First-principles data

At the GGA-PBEsol level, Zn3Ge3P3SbAs2 (space group Cm, #8) shows a volume per atom of 22 Å³ per atom.